DFT results

r²SCAN+rVV10 run on BaB2Se6 [Cmce, no. 64] finished: magnetization M = 0.00 μB per atom
r²SCAN run on HfPa [P4/mmm, no. 123] finished: magnetization M = 0.00 μB per atom
r²SCAN run on AlTiOs2 [P4/mmm, no. 123] finished: magnetization M = 0.00 μB per atom
r²SCAN run on PtOs7Re2 [P-6m2, no. 187] finished: magnetization M = 0.00 μB per atom
r²SCAN+U run on RhGa2Cu3O6 [P63/mcm, no. 193] finished: magnetization M = 0.00 μB per atom
r²SCAN run on V2MnN3 [Cmcm, no. 63] finished: magnetization M = 0.00 μB per atom
r²SCAN+rVV10 run on NiNb2Se6 [P-3m1, no. 164] (remark: the magnetic order is undecided) finished: magnetization M = 0.00 μB per atom
r²SCAN run on Co2CsAs2 [P-3m1, no. 164] finished: magnetization M = 0.00 μB per atom
r²SCAN+rVV10 run on Y4Sb3Te5 [Pmm2, no. 25] finished: magnetization M = 0.00 μB per atom
r²SCAN run on Ag4CaLi2 [I4/mmm, no. 139] finished: magnetization M = 0.00 μB per atom
r²SCAN+rVV10 run on wurtzite beryllium sulfide finished: magnetization M = 0.00 μB per atom
r²SCAN run on Bi8Sn2CuRh9Zr10 [P-4, no. 81] finished: magnetization M = 0.00 μB per atom
r²SCAN run on Ta2ZrMg5N8 [C2/m, no. 12] finished: magnetization M = 0.00 μB per atom
r²SCAN run on ordered K0.25Na0.75Si2 [P6/mmm, no. 191] finished: magnetization M = 0.00 μB per atom
vdW-DF3-opt2 run on SnTe2 (tin ditelluride) [P-3m1, no. 164] finished: magnetization M = 0.00 μB per atom
r²SCAN run on Ta2AgKSi4O14 [Pc, no. 7] finished: magnetization M = 0.00 μB per atom
r²SCAN+rVV10 run on CsPbF3 [Ima2] finished: magnetization M = 0.00 μB per atom
r²SCAN run on W2SnTi2PbO12 [Pc, no. 7] finished: magnetization M = 0.00 μB per atom
rev-vdW-DF2 run on Be2B3C2N7 [P1, no. 1] finished: magnetization M = 0.00 μB per atom
optB86b-vdW run on Ba2N [R-3m] finished: magnetization M = 0.00 μB per atom
r²SCAN run on YLu3O6 [Ia-3, no. 206] finished: magnetization M = 0.00 μB per atom
r²SCAN+rVV10 run on PF3 (phosphorus trifluoride) [Cmc21, no. 36] finished: magnetization M = 0.00 μB per atom
r²SCAN run on PtBa3 [Pnma, no. 62] finished: magnetization M = 0.00 μB per atom
r²SCAN+rVV10 run on AgInTe2 [I-42d] finished: magnetization M = 0.00 μB per atom
r²SCAN run on Sc4Si7 [Fmm2, no. 42] finished: magnetization M = 0.00 μB per atom
r²SCAN+rVV10 run on CsNaGd2S4 [R-3m] finished: magnetization M = 0.00 μB per atom
r²SCAN run on LiSi3B2 [Cm] finished: magnetization M = 0.00 μB per atom
r²SCAN run on KOCN [R3m] finished: magnetization M = 0.00 μB per atom
r²SCAN run on Au4W3Ta2Mg3 [P4/mmm, no. 123] finished: magnetization M = 0.00 μB per atom
HSE06 run on WTiMgBa3O9 [P63mc, no. 186] finished: magnetization M = 0.00 μB per atom
r²SCAN run on ZnHg2Te3 [Imm2, no. 44] finished: magnetization M = 0.00 μB per atom
r²SCAN run on Zr2O3S [Pca21] finished: magnetization M = 0.00 μB per atom